Calculated properties

Task: estimate the r²SCAN+D4 result for tetragonal ZnIn₂Se₄ (No. 111).
Answer: harmonic average of the effective mass of holes over crystal directions 0.340 m0

Q: What does PET-OMat-S (machine-learned potential) give for tetragonal CdAs₂ (No. 98) (-3% biaxial strain in the (110) plane) (remark: without LO-TO splitting)?
A: The highest phonon wavenumber at q = 0 (without LO–TO splitting) is 247 1/cm.

Task: estimate the r²SCAN result for CsRbInGaO4 (I-4) (at 9 GPa).
Answer: frequency of the lowest Γ-point optical mode (negative values denote imaginary frequencies) 87.97 1/cm, relative permittivity εr (electronic contribution, averaged over directions) 3.466 and long-wavelength index of refraction (isotropic average) 1.862

Q: What does HSE12 give for trigonal MgScZr (No. 156)?
A: The elastic modulus C33 is 146.8 GPa, the elastic modulus C44 is 33.70 GPa, the Poisson's ratio (Voigt–Reuss–Hill average) is 0.230, the longitudinal acoustic velocity (polycrystalline average) is 5.506 km/s, the S-wave velocity of the polycrystalline material is 3.261 km/s and the ΘD (elastic) is 372.7 K.

Q: What does HISS give for hexagonal TbCu₂Al₃ (No. 191)?
A: The theoretical energy band gap is 0.00 eV.

Q: What does r²SCAN give for orthorhombic Ca₂PdNiZn (No. 44)?
A: The frequency of the lowest Γ-point optical mode (negative values denote imaginary frequencies) is 103.3 1/cm.

Q: What does r²SCAN give for tetragonal Cd₂Zn₃Te₅ (No. 119)?
A: The theoretical smallest valence-to-conduction band gap at the same k-point is 1.418 eV.
In experiments on Cd0.4Zn0.6Te (alloy, zincblende, F-43m), the optical gap is 1.7 eV (film, direct, thermally evaporated, annealed at 400 C in Ar, UV-VIS-NIR spectroscopy).

Task: estimate the PBEsol result for CsMg4PAs2 (P4/mmm) (at 4.5 GPa).
Answer: theoretical energy band gap 0.75 eV